Calculated properties

When a neutral Ge-on-Sn antisite in Si2GeSn (P-4m2) (32-atom cell, from the pure elements) is calculated with AM05 (remark: doubtful: it includes the strain energy of another functional's geometry), the defect formation energy is -0.12 eV.
We ran revPBE on a neutral Li vacancy in a sheet of LiOH (24-atom cell, from the pure elements) (remark: doubtful: it includes the strain energy of another functional's geometry) and found that its defect formation energy is 4.79 eV.
We ran PBE on a neutral vacancy on the Al sublattice (VAl) (site 3 of 3) in GaAl3O6 (R3, No. 146) (pure-element reservoirs, 40-atom supercell) and found that its defect formation energy is 11.61 eV.
We ran MACE-MPA-0 (machine-learned potential) on a neutral native Si interstitial (Si_i) in diamond cubic Si (Fd-3m, No. 227) (pure-element reservoirs, 32-atom supercell) and found that its defect formation energy is 2.94 eV.
When a neutral vacancy on the Sb sublattice (VSb) (site 4 of 5) in Ga3Al2Sb5 (Cm, No. 8) (pure-element reservoirs, 30-atom supercell) is calculated with PBE, the defect formation energy is 2.99 eV.
We ran SevenNet-l3i5 (machine-learned potential) on a neutral native Cu interstitial (Cu_i) in PtCuAl4 (R-3m, No. 166) (pure-element reservoirs, 24-atom supercell) and found that its defect formation energy is -0.35 eV.
When a neutral vacancy on the Cd sublattice (VCd) in CdHg2SeTe2 (P3m1, No. 156) (pure-element reservoirs, 24-atom supercell) is calculated with r2SCAN+D3(BJ)-ATM, the defect formation energy is 2.62 eV.
When a neutral W-on-Mo antisite (site 1 of 2) in TaWMo2Se8 (Pmm2) (24-atom cell, from the pure elements) is calculated with optB88-vdW (remark: doubtful: it includes the strain energy of another functional's geometry), the defect formation energy is 0.36 eV.
When a neutral S antisite on the Te site (STe) in Hg3S2Te (P3m1, No. 156) (pure-element reservoirs, 24-atom supercell) is calculated with r2SCAN (remark: doubtful: it includes the strain energy of another functional's geometry), the defect formation energy is -0.30 eV.
When a neutral vacancy on the Sr sublattice (VSr) in C15 SrPt2 (Pt-rich case, periodic cell with 24 atoms) is calculated with PBEsol, the defect formation energy is -0.18 eV.
When a neutral vacancy on the S sublattice (VS) (site 8 of 8) in HfSn3S8 (Cm, No. 8) (pure-element reservoirs, 24-atom supercell) is calculated with r2SCAN (remark: doubtful: it includes the strain energy of another functional's geometry), the defect formation energy is 1.85 eV.
We ran PBE on a neutral Sn vacancy in Ba2ZrSnO6 (Fm-3m) (40-atom cell, from the pure elements) and found that its defect formation energy is 10.55 eV.
When a neutral Al vacancy (site 2 of 2) in InGaAlAs3 (P1) (24-atom cell, from the pure elements) is calculated with PBEsol (remark: doubtful), the defect formation energy is 3.30 eV.
We ran r2SCAN on a neutral native Ge interstitial (Ge_i) in Sn2Si4CGe5 (P1, No. 1) (pure-element reservoirs, 24-atom supercell) and found that its defect formation energy is 3.18 eV.
We ran PBE on a neutral Sn antisite on the Si site (SnSi) (site 2 of 4) in SnSi7 (P-4m2, No. 115) (Si-rich case, periodic cell with 32 atoms) and found that its defect formation energy is -0.11 eV.
When a neutral vacancy on the B sublattice (VB) in NaPt3B (P6/mmm, No. 191) (pure-element reservoirs, 30-atom supercell) is calculated with PET-OMAD-S (machine-learned potential), the defect formation energy is 2.19 eV.
When a neutral W-on-Mo antisite (site 1 of 3) in WMo3S8 (Pmm2) (24-atom cell, from the pure elements) is calculated with vdW-DF-cx (remark: doubtful: it includes the strain energy of another functional's geometry), the defect formation energy is 0.24 eV.
When a neutral N vacancy (next to 2 Hf, 3 Ti and 1 Zr) in HfZrTi2N4 (I-4m2) (32-atom cell, from the pure elements) is calculated with PBE, the defect formation energy is 2.95 eV.
When a neutral Mg-on-Si antisite in Mg2SnSiN4 (I-4) (40-atom cell, from the pure elements) is calculated with PBE, the defect formation energy is 5.50 eV.
We ran PET-OMat-S+D3(BJ) (machine-learned potential) on a neutral vacancy on the S sublattice (VS) (next to 6 Mg) in Mg3ZnS4 (Pm-3m, No. 221) (pure-element reservoirs, 32-atom supercell) and found that its defect formation energy is 4.66 eV.
We ran PBE on a neutral vacancy on the As sublattice (VAs) in Li3As (P6/mmm, No. 191) (As-rich case, periodic cell with 32 atoms) and found that its defect formation energy is 3.74 eV.
When a neutral native Ga interstitial (Ga_i) in Ga5AlAsSb5 (Pmm2, No. 25) (pure-element reservoirs, 24-atom supercell) is calculated with PBEsol (remark: doubtful), the defect formation energy is 1.26 eV.
When a neutral Sc vacancy in Sc4InN5 (I4/m) (30-atom cell, from the pure elements) is calculated with MACE-MPA-0+D3(BJ) (machine-learned potential), the defect formation energy is 8.28 eV.
As measured, Hf (α (hcp), P63/mmc) has a vacancy formation energy of 2.45 eV. When a neutral monovacancy (VHf) in Hf (Fm-3m, No. 225) (pure-element reservoirs, 27-atom supercell) is calculated with r2SCAN (remark: doubtful: it includes the strain energy of another functional's geometry), the defect formation energy is 2.30 eV.